K$_{2}$AsPH$_{2}$ (space group P1, #1) / DFT-r2SCAN / mean electron mass 0.47 electron masses
Ga$_{6}$P$_{2}$AsSb$_{3}$ (space group P1, #1), neutral $\mathrm{V_{P}}$ defect (site 2 of 2), supercell size: 24 atoms, reference: pure elements / r2SCAN-L (remark: doubtful: it includes the strain energy of another functional's geometry) / defect formation energy 2.72 eV
hexagonal Ti$_{5}$Si$_{3}$, $\mathrm{Bi_{Ti}}$ defect (8-fold site), 1 out of 30 / DFT-HSE06 / substitution energy 4.92 eV
Nb$_{4}$Ir$_{4}$Ga$_{2}$BiSb (space group I$\bar{4}$, #82) / DFT-HSE06 (remark: doubtful) / mean electron mass 0.28 electron masses
(10$\bar{1}$0) RuIr$_{2}$Co$_{2}$ surface (space group P$\bar{3}$m1, #164), slab thickness = 4.6 Å / PBEsol+SOC / net moment 0.73 μB per atom
(100) WMo surface (space group P4/nmm, #129), slab thickness = 11.1 Å / DFT-PBEsol / work function 4.71 eV
Zr$_{2}$InAl (space group P4/mmm, #123), $\mathrm{Si_{Al}}$ defect, 1 out of 8 / DFT-PBEsol / density of states within about 0.4 eV of the Fermi level 0.656 states/eV per atom
Ca$_{4}$Pd$_{3}$PtIn$_{2}$ (space group P1, #1) / DFT-HSE06 / computed band gap 0.00 eV
(10$\bar{1}$0) Sr$_{2}$Ag$_{3}$In$_{6}$ surface (space group P$\bar{6}$2m, #189), slab thickness = 7.3 Å / AM05 (remark: doubtful) / density of states within about 0.2 eV of the Fermi level 0.382 states/eV per atom
TiReMoS$_{3}$Se$_{3}$ (space group Cm, #8) / rVV10 / energy of formation -0.79 eV per atom
AgF$_{3}$ (space group Im$\bar{3}$, #204), neutral $\mathrm{Cu_{i}}$ defect, 32-atom host supercell / DFT-PBEsol / density of states within about 0.4 eV of the Fermi level 0.300 states/eV per atom
CaY2HfP4 (space group P2/m) / DFT-r2SCAN / lattice constant a 6.788 Å / lattice constant b 3.937 Å / lattice constant c 6.877 Å / density 4.972 g/cm³ / mean distance to the nearest neighbour 2.737 Å / mean distance from Hf to its 6 nearest neighbours 2.698 Å